Relaxed structures from a DFT study of Y on Ca's site next to interstitial F in CaF2 (Fm-3m)

They can include metastable forms and reference structures, such as a clean host or a free molecule. Learned potentials proposed many of the starting structures, and made any amorphous part.

A periodic cell (Ca39F81Y, charge +1, net moment 1 μB), relaxed in HSE06:
121
Lattice="-5.4676 8.2014 8.2014 -8.2014 8.2014 -5.4676 -8.2014 -5.4676 8.2014" pbc="T T T"
F -6.915 6.872 -4.181
F -4.11 4.105 -1.373
F -9.578 6.824 -1.393
F -6.843 6.823 -1.415
F -9.557 9.561 -1.414
F -6.843 4.096 -1.344
Ca -8.206 2.729 0.017
Ca -2.756 2.774 -0.003
Ca -10.934 5.471 0.005
Ca -5.478 5.471 0.003
Ca -8.196 8.192 -0.016
Ca -10.905 10.919 -0.025
F -1.316 1.343 1.302
F -4.108 4.108 1.35
F -6.837 6.835 1.35
F -9.563 9.558 1.336
F -12.183 12.26 1.266
F -6.826 1.368 1.369
F -4.075 1.381 1.373
F -12.338 4.107 1.363
F -9.59 4.098 1.389
F -6.844 4.103 1.4
F -12.304 6.838 1.369
F -9.564 6.832 1.356
F -12.307 9.562 1.384
F -13.893 13.453 2.51
Ca -10.965 2.731 2.722
Ca -5.477 2.741 2.736
Ca -13.645 5.502 2.735
Ca -8.209 5.464 2.735
Ca -10.931 8.202 2.719
Ca -2.771 0.015 2.771
Ca -13.618 10.924 2.787
F -15.093 4.035 4.045
F -6.839 -1.352 4.101
F -4.111 -1.354 4.116
F -12.357 1.357 4.095
F -9.609 1.357 4.085
F -6.858 1.366 4.094
F -4.111 1.381 4.11
F -12.339 4.104 4.105
F -9.595 4.089 4.102
F -4.103 4.118 4.056
F -15.029 6.8 4.1
F -12.291 6.836 4.101
F -9.566 6.832 4.098
F -6.822 6.827 4.092
F -15.015 9.539 4.096
F -12.289 9.566 4.114
F -9.573 9.575 4.077
F -12.26 12.29 4.148
F -15.041 15.15 4.078
F -6.844 4.097 4.169
F -15.128 12.247 4.216
Ca -8.207 -2.687 5.441
Ca -8.267 2.68 5.413
Ca -5.405 5.492 5.414
Ca -8.241 8.222 5.416
Ca -10.956 -0.008 5.459
Ca -5.474 0.023 5.476
Ca -13.648 2.728 5.487
Ca -16.392 5.494 5.483
Ca -10.928 5.468 5.473
Ca -13.656 8.197 5.478
Ca -16.415 10.906 5.494
Ca -10.924 10.929 5.483
Ca -13.691 13.619 5.491
F -9.575 -1.362 6.826
F -6.833 -1.347 6.833
F -12.31 1.367 6.836
F -9.582 1.356 6.822
F -6.843 1.449 6.834
F -15.018 4.1 6.803
F -12.272 4.093 6.836
F -9.502 4.093 6.84
F -17.762 6.832 6.824
F -15.028 6.829 6.832
F -12.29 6.83 6.835
F -9.559 6.826 6.848
F -6.857 7.034 6.8
F -17.772 9.558 6.84
F -15.027 9.559 6.838
F -12.286 9.565 6.844
F -9.535 9.571 6.83
F -17.767 12.309 6.831
F -6.894 -4.111 6.89
F -6.811 4.174 6.856
F -15.037 12.295 6.883
Ca -8.197 0.011 8.199
Ca -10.932 2.73 8.209
Ca -13.655 5.466 8.202
Ca -16.39 8.196 8.202
Ca -10.933 8.208 8.204
Y -5.492 8.209 8.176
Ca -19.103 10.955 8.167
Ca -8.251 5.485 8.268
F -9.565 -1.38 9.564
F -12.301 1.37 9.571
F -9.56 1.361 9.564
F -15.037 4.094 9.556
F -12.313 4.102 9.581
F -9.606 4.111 9.57
F -17.721 6.829 9.562
F -15.011 6.829 9.559
F -12.286 6.837 9.565
F -9.559 6.846 9.592
F -17.799 9.561 9.561
F -15.049 9.568 9.57
F -20.526 9.689 9.562
Ca -10.93 -0.001 10.919
Ca -13.672 2.741 10.926
Ca -16.393 5.466 10.916
Ca -10.948 5.474 10.946
Ca -19.119 8.154 10.912
Ca -13.671 8.197 10.916
F -12.284 1.383 12.303
F -15.037 4.107 12.317
F -12.304 4.115 12.333
F -17.762 6.828 12.29
F -15.037 6.839 12.292
F -14.98 4.125 15.083

A periodic cell (Ca39F81Y), relaxed in HSE06:
121
Lattice="-5.4676 8.2014 8.2014 -8.2014 8.2014 -5.4676 -8.2014 -5.4676 8.2014" pbc="T T T"
Ca -8.197 8.197 -5.465
F -6.821 6.833 -4.1
Ca -8.197 5.463 -2.728
F -6.835 4.106 -1.362
F -4.095 4.102 -1.367
F -9.579 6.839 -1.369
F -6.84 6.834 -1.363
F -9.586 9.566 -1.369
Ca -2.742 2.722 -0.004
Ca -10.916 5.462 0.006
Ca -5.476 5.463 0.001
Ca -8.202 8.204 -0.002
Ca -10.924 10.946 0.007
F -4.109 1.369 1.364
F -1.381 1.356 1.359
F -12.312 4.112 1.377
F -9.568 4.095 1.363
F -6.831 4.095 1.364
F -4.091 4.111 1.373
F -12.307 6.834 1.364
F -9.569 6.83 1.37
F -6.836 6.833 1.369
F -12.305 9.567 1.364
F -9.582 9.556 1.374
F -12.299 12.303 1.372
F -6.767 1.434 1.523
Ca -2.75 -0.004 2.723
Ca -13.682 5.483 2.743
Ca -8.196 5.455 2.721
Ca -10.956 8.186 2.743
Ca -13.663 10.929 2.742
Ca -10.986 2.778 2.757
Ca -5.418 2.784 2.758
F -4.119 -1.374 4.108
F -6.89 -1.307 4.059
F -9.508 1.302 4.061
F -6.893 1.309 4.059
F -12.281 1.373 4.111
F -4.122 1.377 4.109
F -15.045 4.097 4.099
F -12.32 4.112 4.115
F -9.567 4.066 4.102
F -6.825 4.084 4.111
F -4.086 4.125 4.116
F -15.04 6.839 4.086
F -12.309 6.836 4.1
F -9.564 6.811 4.097
F -6.835 6.831 4.1
F -9.582 9.543 4.114
F -15.034 9.563 4.085
F -12.309 9.566 4.099
F -15.029 12.306 4.096
F -12.284 12.307 4.097
F -15.032 15.034 4.103
Ca -16.426 5.451 5.449
Ca -16.404 10.942 5.446
Ca -8.2 -2.737 5.473
Ca -10.929 0 5.474
Ca -5.465 0.001 5.471
Ca -13.681 2.739 5.486
Ca -8.196 2.729 5.474
Ca -10.919 5.453 5.46
Ca -5.464 5.476 5.475
Ca -13.668 8.199 5.549
Ca -8.206 8.188 5.481
Ca -10.925 10.949 5.46
F -6.835 -4.1 6.836
F -9.569 -1.372 6.815
F -6.835 -1.367 6.812
F -12.304 1.359 6.834
F -9.571 1.369 6.815
F -6.832 1.368 6.813
F -15.041 4.094 6.84
F -12.31 4.091 6.842
F -9.564 4.094 6.833
F -6.833 4.099 6.834
F -17.772 6.839 6.833
F -15.101 6.764 6.773
F -12.233 6.766 6.784
F -9.559 6.835 6.839
F -6.826 6.833 6.837
F -17.771 9.563 6.833
F -15.097 9.633 6.777
F -12.235 9.633 6.785
F -9.56 9.56 6.84
F -17.752 12.288 6.848
F -15.024 12.309 6.836
Ca -8.196 0 8.202
Ca -10.952 2.738 8.197
Ca -13.672 5.545 8.182
Ca -8.201 5.475 8.2
Ca -16.319 8.198 8.178
Ca -11.013 8.2 8.184
Ca -19.128 10.923 8.208
Ca -13.668 10.857 8.183
F -13.675 8.196 8.399
F -9.573 -1.369 9.554
F -12.305 1.37 9.57
F -9.571 1.37 9.553
F -15.041 4.101 9.564
F -12.304 4.104 9.566
F -9.566 4.099 9.565
F -17.763 6.83 9.563
F -9.571 6.833 9.564
F -20.497 9.567 9.572
F -17.763 9.568 9.562
F -15.106 6.761 9.727
F -12.233 6.765 9.725
F -15.105 9.637 9.726
Y -13.67 8.199 10.762
Ca -10.919 0.014 10.939
Ca -13.671 2.743 10.925
Ca -19.121 8.203 10.925
Ca -16.448 5.411 10.959
Ca -10.889 5.421 10.962
F -12.305 1.385 12.302
F -15.042 4.113 12.312
F -12.294 4.122 12.312
F -17.737 6.83 12.304
F -14.972 6.886 12.263
F -15.029 4.098 15.034

A periodic cell (Ca39F81Y, charge +1, net moment 1 μB), relaxed in DD-r2SCAN (45.6% exact exchange):
121
Lattice="-5.4035 8.1053 8.1053 -8.1053 8.1053 -5.4035 -8.1053 -5.4035 8.1053" pbc="T T T"
F -6.836 6.776 -4.134
F -4.06 4.06 -1.355
F -9.465 6.745 -1.375
F -6.761 6.744 -1.397
F -9.446 9.449 -1.395
F -6.762 4.047 -1.331
Ca -8.109 2.696 0.017
Ca -2.727 2.741 -0.003
Ca -10.808 5.406 0.006
Ca -5.413 5.406 0.003
Ca -8.1 8.099 -0.014
Ca -10.781 10.792 -0.023
F -1.304 1.33 1.29
F -4.06 4.06 1.339
F -9.453 6.754 1.339
F -6.757 6.756 1.337
F -9.448 9.448 1.325
F -12.061 12.121 1.264
F -6.745 1.352 1.355
F -4.027 1.363 1.355
F -12.191 4.058 1.351
F -9.475 4.051 1.369
F -6.762 4.055 1.373
F -12.16 6.759 1.352
F -12.158 9.453 1.361
F -13.666 13.345 2.545
Ca -2.738 0.012 2.736
Ca -10.826 2.701 2.699
Ca -5.412 2.707 2.703
Ca -13.484 5.436 2.703
Ca -8.113 5.401 2.7
Ca -10.803 8.108 2.689
Ca -13.471 10.792 2.74
F -12.207 1.343 4.048
F -9.483 1.353 4.049
F -14.911 3.988 4.001
F -4.05 4.062 4.016
F -9.458 6.755 4.047
F -6.747 6.753 4.049
F -9.46 9.465 4.032
F -14.864 14.965 4.032
F -6.757 -1.335 4.053
F -4.062 -1.341 4.066
F -6.769 1.358 4.054
F -4.061 1.361 4.059
F -9.473 4.049 4.058
F -12.19 4.055 4.058
F -6.757 4.056 4.098
F -14.853 6.722 4.054
F -12.149 6.756 4.053
F -14.844 9.431 4.053
F -12.146 9.453 4.063
F -14.939 12.11 4.148
F -12.117 12.147 4.095
Ca -5.359 5.414 5.349
Ca -8.109 -2.657 5.375
Ca -10.817 0 5.398
Ca -5.409 0.019 5.411
Ca -13.488 2.696 5.424
Ca -8.137 2.681 5.381
Ca -16.201 5.43 5.422
Ca -10.803 5.404 5.408
Ca -13.496 8.103 5.414
Ca -8.144 8.123 5.355
Ca -16.223 10.779 5.427
Ca -10.796 10.802 5.417
Ca -13.531 13.459 5.436
F -9.461 -1.352 6.749
F -14.847 4.051 6.725
F -17.552 6.754 6.746
F -6.773 6.917 6.728
F -6.811 -4.064 6.804
F -6.753 -1.343 6.754
F -9.46 1.345 6.751
F -12.162 1.352 6.757
F -6.755 1.409 6.762
F -12.139 4.046 6.757
F -9.415 4.051 6.764
F -6.714 4.137 6.794
F -14.851 6.75 6.754
F -12.145 6.751 6.757
F -9.445 6.752 6.762
F -17.564 9.446 6.761
F -14.852 9.447 6.761
F -12.143 9.455 6.763
F -9.425 9.46 6.752
F -14.864 12.148 6.795
F -17.559 12.164 6.752
Ca -8.101 0.007 8.106
Ca -10.806 2.697 8.114
Ca -13.496 5.405 8.108
Ca -16.197 8.101 8.107
Ca -10.805 8.111 8.108
Y -5.427 8.117 8.08
Ca -18.88 10.823 8.073
Ca -8.157 5.409 8.154
F -14.858 4.048 9.444
F -17.523 6.747 9.448
F -9.453 -1.367 9.453
F -9.451 1.342 9.455
F -12.159 1.352 9.46
F -12.164 4.054 9.468
F -9.487 4.057 9.463
F -14.839 6.752 9.451
F -12.145 6.758 9.456
F -9.449 6.763 9.475
F -17.585 9.451 9.452
F -14.871 9.458 9.463
F -20.282 9.566 9.451
Ca -10.803 -0.001 10.795
Ca -13.511 2.708 10.8
Ca -16.199 5.403 10.791
Ca -10.818 5.41 10.816
Ca -18.882 8.059 10.784
Ca -13.51 8.11 10.797
F -17.549 6.75 12.149
F -12.143 1.364 12.16
F -14.859 4.061 12.173
F -12.16 4.065 12.188
F -14.86 6.764 12.15
F -14.814 4.063 14.899

A periodic cell (Ca39F81Y), relaxed in DD-r2SCAN (45.6% exact exchange):
121
Lattice="-5.4035 8.1053 8.1053 -8.1053 8.1053 -5.4035 -8.1053 -5.4035 8.1053" pbc="T T T"
Ca -8.103 8.101 -5.401
F -6.742 6.754 -4.052
Ca -8.102 5.4 -2.696
F -4.047 4.056 -1.352
F -9.467 6.759 -1.354
F -9.474 9.454 -1.354
F -6.756 4.057 -1.347
F -6.76 6.754 -1.348
Ca -2.711 2.692 -0.005
Ca -10.79 5.398 0.005
Ca -5.412 5.4 0.001
Ca -8.107 8.109 -0.002
Ca -10.796 10.818 0.006
F -1.366 1.34 1.341
F -4.064 1.354 1.348
F -9.456 4.044 1.347
F -6.752 4.046 1.348
F -12.163 6.754 1.348
F -12.16 9.456 1.348
F -12.169 4.066 1.359
F -4.042 4.065 1.355
F -9.457 6.75 1.354
F -6.757 6.755 1.352
F -9.471 9.443 1.357
F -12.154 12.16 1.355
F -6.689 1.419 1.498
Ca -2.718 -0.003 2.692
Ca -10.856 2.746 2.724
Ca -5.355 2.752 2.725
Ca -13.522 5.42 2.712
Ca -8.1 5.392 2.689
Ca -10.827 8.091 2.712
Ca -13.503 10.802 2.71
F -6.808 -1.294 4.01
F -9.399 1.291 4.011
F -6.809 1.297 4.01
F -14.869 4.049 4.05
F -9.451 6.733 4.048
F -14.865 6.76 4.041
F -14.857 9.452 4.039
F -14.854 12.163 4.047
F -12.141 12.164 4.048
F -4.07 -1.357 4.061
F -12.138 1.358 4.064
F -4.072 1.361 4.06
F -9.453 4.021 4.053
F -6.745 4.038 4.062
F -12.176 4.064 4.066
F -4.037 4.077 4.067
F -12.165 6.756 4.054
F -6.754 6.753 4.051
F -9.469 9.433 4.065
F -12.164 9.455 4.052
F -14.858 14.859 4.055
Ca -8.104 -2.706 5.409
Ca -10.804 0.002 5.411
Ca -5.399 0.002 5.408
Ca -13.521 2.708 5.42
Ca -8.099 2.7 5.411
Ca -16.235 5.388 5.384
Ca -10.792 5.39 5.395
Ca -5.399 5.413 5.411
Ca -8.111 8.093 5.416
Ca -16.213 10.816 5.381
Ca -10.797 10.821 5.394
Ca -13.508 8.103 5.491
F -9.457 -1.355 6.734
F -6.755 -1.35 6.731
F -9.458 1.353 6.735
F -6.751 1.352 6.733
F -14.926 6.685 6.694
F -12.09 6.687 6.703
F -14.922 9.521 6.696
F -12.091 9.521 6.703
F -6.755 -4.051 6.756
F -12.16 1.344 6.754
F -14.865 4.048 6.759
F -12.165 4.045 6.761
F -9.451 4.046 6.752
F -6.753 4.052 6.753
F -17.564 6.759 6.753
F -9.449 6.755 6.759
F -6.747 6.753 6.756
F -9.449 9.45 6.759
F -17.562 9.453 6.754
F -17.544 12.144 6.768
F -14.849 12.164 6.756
Ca -8.1 0.001 8.106
Ca -10.823 2.707 8.101
Ca -8.106 5.412 8.104
Ca -13.512 5.484 8.086
Ca -16.125 8.103 8.083
Ca -10.889 8.105 8.089
Ca -13.508 10.726 8.086
Ca -18.904 10.796 8.111
F -13.512 8.103 8.279
F -9.462 -1.352 9.44
F -9.459 1.355 9.44
F -9.455 4.052 9.45
F -12.161 1.356 9.457
F -14.865 4.056 9.452
F -12.16 4.061 9.455
F -17.551 6.752 9.452
F -9.462 6.754 9.453
F -20.257 9.456 9.459
F -17.553 9.457 9.452
F -14.927 6.684 9.603
F -12.091 6.688 9.602
F -14.928 9.522 9.602
Y -13.509 8.104 10.642
Ca -10.792 0.015 10.81
Ca -13.511 2.712 10.797
Ca -16.255 5.35 10.828
Ca -10.762 5.358 10.832
Ca -18.897 8.108 10.798
F -14.801 6.805 12.116
F -12.161 1.368 12.158
F -14.865 4.065 12.167
F -12.151 4.072 12.167
F -17.53 6.753 12.158
F -14.854 4.051 14.857

A periodic cell (Ca39F81Y, charge +1, net moment 1 μB), relaxed in r2SCAN:
121
Lattice="-5.4383 8.1575 8.1575 -8.1575 8.1575 -5.4383 -8.1575 -5.4383 8.1575" pbc="T T T"
F -6.872 6.82 -4.152
F -4.087 4.084 -1.363
F -9.527 6.787 -1.381
F -6.805 6.786 -1.41
F -9.504 9.509 -1.404
F -6.807 4.073 -1.334
Ca -8.161 2.714 0.017
Ca -2.741 2.758 -0.001
Ca -10.875 5.443 0.006
Ca -5.449 5.441 0.003
Ca -8.151 8.147 -0.016
Ca -10.847 10.86 -0.024
F -1.313 1.341 1.297
F -4.087 4.086 1.347
F -6.801 6.798 1.344
F -9.51 9.507 1.331
F -12.133 12.189 1.265
F -6.789 1.361 1.364
F -4.055 1.374 1.368
F -12.27 4.086 1.357
F -9.537 4.077 1.379
F -6.806 4.081 1.395
F -12.239 6.802 1.362
F -9.513 6.796 1.351
F -12.24 9.513 1.376
F -13.754 13.444 2.562
Ca -10.905 2.716 2.709
Ca -5.447 2.727 2.725
Ca -8.164 5.436 2.722
Ca -13.573 5.471 2.72
Ca -10.874 8.16 2.706
Ca -2.759 0.017 2.76
Ca -13.546 10.882 2.771
F -15.005 4.007 4.027
F -4.079 4.095 4.041
F -6.801 -1.343 4.08
F -4.09 -1.345 4.096
F -12.291 1.349 4.073
F -9.555 1.352 4.065
F -6.819 1.36 4.075
F -4.09 1.375 4.09
F -12.269 4.082 4.084
F -9.541 4.069 4.079
F -14.949 6.763 4.078
F -12.226 6.798 4.08
F -9.517 6.796 4.075
F -6.786 6.793 4.072
F -14.936 9.49 4.076
F -12.223 9.515 4.093
F -9.523 9.525 4.056
F -12.185 12.219 4.135
F -14.969 15.071 4.075
F -6.805 4.078 4.155
F -15.042 12.178 4.18
Ca -8.162 -2.674 5.411
Ca -10.896 -0.008 5.43
Ca -5.445 0.024 5.449
Ca -8.217 2.671 5.39
Ca -10.867 5.44 5.444
Ca -5.378 5.463 5.399
Ca -13.583 8.154 5.448
Ca -8.198 8.177 5.386
Ca -13.57 2.715 5.462
Ca -16.304 5.462 5.453
Ca -16.327 10.846 5.463
Ca -10.863 10.867 5.458
Ca -13.621 13.544 5.456
F -6.855 -4.084 6.847
F -9.523 -1.36 6.791
F -6.797 -1.338 6.797
F -9.528 1.348 6.788
F -12.241 1.36 6.801
F -6.804 1.448 6.801
F -14.936 4.078 6.769
F -12.202 4.072 6.8
F -9.445 4.073 6.804
F -6.76 4.164 6.834
F -17.666 6.795 6.787
F -14.947 6.792 6.796
F -12.224 6.793 6.799
F -9.507 6.791 6.811
F -6.829 6.968 6.758
F -17.677 9.506 6.803
F -14.947 9.507 6.803
F -12.222 9.514 6.809
F -9.485 9.518 6.797
F -17.669 12.246 6.793
F -14.958 12.226 6.839
Y -5.465 8.151 8.13
Ca -18.997 10.899 8.121
Ca -8.152 0.011 8.157
Ca -10.87 2.715 8.168
Ca -13.582 5.438 8.158
Ca -8.192 5.457 8.221
Ca -16.303 8.152 8.158
Ca -10.873 8.163 8.162
F -9.513 -1.372 9.513
F -12.236 1.362 9.519
F -9.51 1.354 9.514
F -14.954 4.072 9.504
F -12.243 4.08 9.528
F -9.548 4.089 9.52
F -17.636 6.791 9.509
F -14.935 6.793 9.508
F -12.223 6.8 9.515
F -9.509 6.81 9.541
F -17.699 9.509 9.51
F -14.968 9.517 9.521
F -20.398 9.639 9.502
Ca -10.873 -0.001 10.863
Ca -13.597 2.726 10.868
Ca -16.305 5.436 10.858
Ca -10.887 5.446 10.886
Ca -19.022 8.107 10.851
Ca -13.598 8.155 10.86
F -12.219 1.376 12.236
F -14.955 4.087 12.249
F -17.665 6.791 12.224
F -14.957 6.804 12.226
F -12.238 4.093 12.264
F -14.91 4.09 14.992

A periodic cell (Ca39F81Y), relaxed in r2SCAN:
121
Lattice="-5.4383 8.1575 8.1575 -8.1575 8.1575 -5.4383 -8.1575 -5.4383 8.1575" pbc="T T T"
Ca -8.155 8.153 -5.436
F -6.786 6.797 -4.078
Ca -8.154 5.435 -2.714
F -6.8 4.083 -1.356
F -4.074 4.082 -1.361
F -9.528 6.803 -1.362
F -6.804 6.798 -1.356
F -9.535 9.515 -1.362
Ca -2.729 2.709 -0.005
Ca -10.858 5.433 0.006
Ca -5.447 5.434 0.001
Ca -8.159 8.161 -0.002
Ca -10.865 10.888 0.006
F -1.375 1.348 1.35
F -4.089 1.363 1.356
F -12.247 4.092 1.369
F -9.517 4.072 1.355
F -6.796 4.074 1.356
F -4.068 4.091 1.364
F -12.241 6.798 1.356
F -9.517 6.794 1.363
F -6.8 6.798 1.361
F -12.239 9.517 1.357
F -9.532 9.504 1.366
F -12.233 12.238 1.364
F -6.729 1.432 1.506
Ca -2.736 -0.003 2.709
Ca -10.928 2.766 2.743
Ca -5.387 2.772 2.744
Ca -8.152 5.427 2.706
Ca -13.609 5.455 2.729
Ca -10.898 8.143 2.729
Ca -13.59 10.872 2.727
F -6.849 -1.305 4.038
F -9.462 1.301 4.039
F -6.85 1.308 4.038
F -4.096 -1.366 4.087
F -12.217 1.367 4.09
F -4.097 1.37 4.086
F -9.514 4.047 4.079
F -14.965 4.075 4.076
F -12.256 4.092 4.093
F -6.789 4.065 4.088
F -4.062 4.105 4.095
F -14.96 6.804 4.066
F -12.244 6.8 4.079
F -9.513 6.776 4.075
F -6.798 6.796 4.077
F -14.953 9.512 4.064
F -12.243 9.515 4.077
F -9.532 9.492 4.092
F -14.95 12.241 4.073
F -12.22 12.242 4.074
F -14.953 14.954 4.081
Ca -8.157 -2.724 5.444
Ca -10.873 0.002 5.446
Ca -5.434 0.002 5.442
Ca -8.151 2.717 5.445
Ca -16.34 5.422 5.418
Ca -10.86 5.424 5.43
Ca -5.434 5.448 5.446
Ca -16.317 10.885 5.414
Ca -10.867 10.892 5.428
Ca -13.608 2.725 5.456
Ca -8.163 8.145 5.452
Ca -13.595 8.156 5.522
F -15.022 6.728 6.735
F -12.167 6.73 6.745
F -15.018 9.582 6.738
F -12.169 9.582 6.745
F -6.799 -4.078 6.799
F -9.518 -1.364 6.778
F -6.799 -1.358 6.774
F -12.238 1.353 6.797
F -9.519 1.362 6.779
F -6.795 1.361 6.777
F -14.961 4.074 6.802
F -12.244 4.071 6.805
F -9.512 4.072 6.796
F -6.797 4.078 6.797
F -17.677 6.803 6.796
F -9.51 6.799 6.803
F -6.791 6.797 6.8
F -17.675 9.513 6.798
F -9.51 9.51 6.803
F -17.656 12.221 6.813
F -14.944 12.242 6.799
Ca -13.599 5.517 8.137
Ca -16.231 8.155 8.134
Ca -10.956 8.158 8.14
Ca -13.595 10.797 8.137
Ca -8.152 0.001 8.158
Ca -10.893 2.724 8.153
Ca -8.158 5.448 8.156
Ca -19.026 10.865 8.164
F -13.599 8.155 8.334
F -9.522 -1.36 9.502
F -12.24 1.364 9.518
F -9.52 1.364 9.501
F -14.96 4.081 9.512
F -12.239 4.085 9.515
F -9.516 4.078 9.511
F -17.666 6.796 9.512
F -9.521 6.798 9.513
F -20.388 9.517 9.52
F -17.667 9.517 9.512
F -15.027 6.723 9.662
F -12.164 6.727 9.662
F -15.028 9.587 9.662
Y -13.596 8.157 10.707
Ca -10.861 0.015 10.88
Ca -13.598 2.73 10.866
Ca -16.361 5.382 10.899
Ca -10.83 5.391 10.903
Ca -19.018 8.16 10.867
F -12.239 1.377 12.236
F -14.961 4.09 12.245
F -12.229 4.097 12.246
F -17.644 6.797 12.236
F -14.898 6.846 12.196
F -14.95 4.077 14.953
